Calculated properties

substitutional Pt at the Mo site 2.4 Å below the Si-terminated (10-11) surface of hexagonal MoSi2 by RPBE on rescaled rev-vdW-DF2 geometries (remark: the same calculation in rev-vdW-DF2 missed its lab check on pure metals) => Pt-for-Mo substitution energy vs. solid platinum and molybdenum 0.48 eV, energy of the impurity at this site relative to the same kind of site 4.6 Å deep (negative means more stable here) -0.73 eV
baddeleyite (ZrO2), Zr-site Ag (Ag_Zr), charge 0, spin 1/2, about C1 symmetry, nucleus: Zr with 7 O at 2.06 to 2.25 Å, 4.76 Å from the atom with the most spin by DFT-HSE06 (remark: a lower, rearranged state exists) => ⁹¹Zr quadrupole coupling constant C_Q -32.4 MHz, quadrupolar asymmetry parameter η_Q 0.19, atomic spin population (Voronoi partitioning) 0.001 electrons, integrated d spin density inside the atomic PAW sphere 0.001 electrons